- tetragonal ordered ZnSn0.5Ge0.5N2 in I-4: DFT-PBEsol energy of formation -0.17 eV/atom
- CaC2-type BaO2, +3% shear strain between [001] and [110]: DFT-PBEsol lowest optical phonon at the zone centre (negative if imaginary) 162.9 cm⁻¹, mean electronic relative permittivity 3.677, long-wavelength refractive index (mean over directions) 1.917; vs experiment: unstrained BaO2 (I4/mmm): refractive index = 1.775 (at 589 nm, middle principal value)